Simulation summary

Within GGA-PBE, TiV3O8 (Cmmm) is found to have a near-Fermi-level density of states (DOS, window half-width ≈ 0.4 eV) of 0.478 states/eV per atom, a spin polarization near the Fermi level of 88.70 % and a largest local magnetic moment (spin contribution) of 0.811 μ_B. Te substituting for P (site 3 of 6) in TaNbP2 (Cm) (1 in 18) was studied in r²SCAN, where its near-Fermi-level density of states (DOS, window half-width ≈ 0.4 eV) equals 0.239 states/eV per atom. Si incorporated on the Al sublattice (Si_Al) (4-fold site) in BaIn2Al2 (Imm2) (Si doping level: 25%) was studied in r²SCAN, where its near-Fermi-level density of states (DOS, window half-width ≈ 0.4 eV) equals 0.294 states/eV per atom. Within GGA-PBEsol, vanadium incorporated on the W sublattice in ordered W0.5Mo0.5N (P-3m1) (1/9 substitution) is found to have a near-Fermi-level density of states (DOS, window half-width ≈ 0.4 eV) of 0.457 states/eV per atom. Within optB86b-vdW, molybdenum mononitride (P6_3/mmc) (-0.8% biaxial strain in the (0001) plane) is found to have a near-Fermi-level density of states (DOS, window half-width ≈ 0.4 eV) of 0.404 states/eV per atom. Zn incorporated on the Al sublattice (Zn_Al) in NaTl-type lithium aluminide (Zn doping level: 3.12%) was studied in GGA-PBEsol (remark: doubtful), where its near-Fermi-level density of states (DOS, window half-width ≈ 0.4 eV) equals 0.132 states/eV per atom. rock-salt zirconium nitride was studied in AM05, where its near-Fermi-level density of states (DOS, window half-width ≈ 0.4 eV) equals 0.313 states/eV per atom. Within revTPSS, C incorporated on the N sublattice (C_N) (site 2 of 3) in Ga4Al2N3P3 (Cm) (C doping level: 16.7%) is found to have a near-Fermi-level density of states (DOS, window half-width ≈ 0.4 eV) of 0.112 states/eV per atom. Within LDA (VWN), Zr substituting for Hf in Hf2Ti3CN4 (R-3m) (25% Zr) is found to have a near-Fermi-level density of states (DOS, window half-width ≈ 0.4 eV) of 0.375 states/eV per atom. Se substituting for As in CuPt-ordered Ga2AsSb (R3m) (1 in 7) was studied in GGA-PBE, where its near-Fermi-level density of states (DOS, window half-width ≈ 0.4 eV) equals 0.118 states/eV per atom. monoclinic tantalum ditelluride(010) surface (C2/m) (7.2 Å thick film) was studied in GGA-PBEsol, where its near-Fermi-level density of states (DOS, window half-width ≈ 0.4 eV) equals 0.514 states/eV per atom. Within GGA-PBEsol, Hf incorporated on the Zr sublattice (Hf_Zr) in zirconium trialuminide (C2/m) (1/8 substitution) is found to have a near-Fermi-level density of states (DOS, window half-width ≈ 0.4 eV) of 0.263 states/eV per atom. ZrNbO4 (P-4m2) was studied in WC (remark: doubtful), where its near-Fermi-level density of states (DOS, window half-width ≈ 0.4 eV) equals 0.503 states/eV per atom. Within GGA-PBEsol, Hf8Al3Ge (P422) is found to have a near-Fermi-level density of states (DOS, window half-width ≈ 0.4 eV) of 0.831 states/eV per atom. zirconium carbosulfide MAX phase was studied in LDA, where its near-Fermi-level density of states (DOS, window half-width ≈ 0.4 eV) equals 0.236 states/eV per atom. A neutral interstitial B atom (B_i) in 2H-niobium disulfide (P6_3/mmc) (supercell of 24 atoms) was studied in GFN1-xTB (tight binding), where its near-Fermi-level density of states (DOS, window half-width ≈ 0.4 eV) equals 0.699 states/eV per atom. Within GGA-PBEsol, neutral interstitial O (O_i) in HgBa2CuO4 (P4/mmm) (supercell of 32 atoms) (remark: doubtful) is found to have a near-Fermi-level density of states (DOS, window half-width ≈ 0.4 eV) of 0.348 states/eV per atom. potassium hexachlorotungstate(IV) (Fm-3m) was studied in GGA-PBEsol (remark: doubtful), where its near-Fermi-level density of states (DOS, window half-width ≈ 0.4 eV) equals 0.743 states/eV per atom. ZnTiIr2 (Fm-3m) was studied in AM05, where its near-Fermi-level density of states (DOS, window half-width ≈ 0.4 eV) equals 0.137 states/eV per atom. Within r²SCAN, Al incorporated on the Mg sublattice (Al_Mg) in CuMg (Pm-3m) (1/16 substitution) is found to have a near-Fermi-level density of states (DOS, window half-width ≈ 0.4 eV) of 0.276 states/eV per atom. Within GGA-PBEsol, Si incorporated on the Ge sublattice (Si_Ge) (site 1 of 2) in LiGe (I4_1/amd) (Si doping level: 8.33%) is found to have a near-Fermi-level density of states (DOS, window half-width ≈ 0.4 eV) of 0.212 states/eV per atom. Within GGA-PBEsol, a neutral C vacancy in α-Ta2C (P-3m1) (27-atom cell) is found to have a near-Fermi-level density of states (DOS, window half-width ≈ 0.4 eV) of 0.408 states/eV per atom. Within GGA-PBE, Ta2N2SeS (P4mm) is found to have a near-Fermi-level density of states (DOS, window half-width ≈ 0.4 eV) of 0.077 states/eV per atom. MnFeAs (P-62m) was studied in LDA, where its near-Fermi-level density of states (DOS, window half-width ≈ 0.4 eV) equals 0.691 states/eV per atom, its spin polarization near the Fermi level equals -44.32 % and its largest local magnetic moment (spin contribution) equals 2.912 μ_B. Measurements on MnFeAs (P4/nmm) find an ordered moment of 3.6 μB (for Mn, neutron diffraction). Bi incorporated on the Se sublattice (Bi_Se) (site 3 of 5) in ordered PtSe1.25Te0.75 (P3m1) (Bi doping level: 6.67%) was studied in PBE+D3(BJ), where its near-Fermi-level density of states (DOS, window half-width ≈ 0.4 eV) equals 0.318 states/eV per atom. Within GGA-PBEsol, O incorporated on the N sublattice (O_N) in anti-NiAs-type niobium nitride (1/18 substitution) is found to have a near-Fermi-level density of states (DOS, window half-width ≈ 0.4 eV) of 0.189 states/eV per atom. I incorporated on the Te sublattice (I_Te) in PtMoSe3Te (P3m1) (1/4 substitution) was studied in rev-vdW-DF2, where its near-Fermi-level density of states (DOS, window half-width ≈ 0.4 eV) equals 0.514 states/eV per atom. Within GGA-PBE, HfTa3Se7O (Pmm2) is found to have a near-Fermi-level density of states (DOS, window half-width ≈ 0.4 eV) of 0.427 states/eV per atom. Within GGA-PBE, tricobalt tetrasulfide (I4_1/amd) is found to have a near-Fermi-level density of states (DOS, window half-width ≈ 0.4 eV) of 0.662 states/eV per atom. Within r2SCAN+rVV10, Mn3PtNi2Sb3 (P3m1) is found to have a near-Fermi-level density of states (DOS, window half-width ≈ 0.4 eV) of 0.274 states/eV per atom, a spin polarization near the Fermi level of 55.18 % and a largest local magnetic moment (spin contribution) of 3.893 μ_B. Cd substituting for Al (next to 9 Al and 5 Ru) in Ru2Al3 (I4/mmm) (1 in 27) was studied in GGA-PBEsol, where its near-Fermi-level density of states (DOS, window half-width ≈ 0.4 eV) equals 0.354 states/eV per atom. LaRu3B2 (P6/mmm) was studied in r2SCAN+SOC, where its near-Fermi-level density of states (DOS, window half-width ≈ 0.4 eV) equals 0.710 states/eV per atom.